Formula; Symmetry; Theory; Modulus of elasticity in shear [GPa]; Young's modulus [GPa]
Hf3ZrO; Cm, no. 8; r2SCAN; 64; 166
Sn5S6; C2/m, no. 12; r²SCAN+rVV10; 20.9; 54
Ce2Ru2Sn; Cmmm, no. 65; r2SCAN; 35; 95
CdSb2O6; P-31m, no. 162; r2SCAN; 54; 143
Cd3BeS4; I-42m, no. 121; r2SCAN; 25; 66
Nb3Be2; P4/mbm, no. 127; r2SCAN; 78; 203
La2Ru5B4; Fmmm, no. 69; r2SCAN; 71; 187
Y2Pd12Ge7; P-3, no. 147; r2SCAN; 49; 132